C dangling bond back-bonded to three Si atoms near the Al2O3/4H-SiC(0001) interface, 1.0 Å into the 4H-SiC from interface 2, the C face, (000-1), of 4H-SiC against Al2O3, total charge +1, reaction: C-H → bare C + H in a nearby bond
functional: r2SCAN
remark: one path at one site in one model; the same calculation in HSE06 missed its lab check
energy of the transition state relative to the neutral passivated site alone and a hole at the valence edge of 4H-SiC: 2.97 eV

Si dangling bond back-bonded to three C atoms near the interface of SiO2 on the polar faces of 4H-SiC (model 3), 0.6 Å into the 4H-SiC from interface 1, the Si face, (0001), of 4H-SiC against SiO2, total charge +1, reaction: Si-H → bare Si + H in a nearby bond
functional: r2SCAN
remark: one path at one site in one model; the bonds that change differ from those named; the same calculation in HSE06 missed its lab check
energy of the transition state relative to the neutral passivated site alone and a hole at the valence edge of 4H-SiC: 2.33 eV
energy of the final state relative to the neutral passivated site alone and a hole at the valence edge of 4H-SiC: 1.36 eV